First-principles data

| crystal | symmetry | case | functional | harmonic mean of the directional hole effective masses [m_0] | E(ε) − E(0) [meV/atom] | mean in-plane stress σ_∥ (positive = tensile) [GPa] |
|---|---|---|---|---|---|---|
| Ge4SSeTe2 | Pm | -1% biaxial strain in the (001) plane | rev-vdW-DF2 | 0.411 | 1.581 | -0.934 |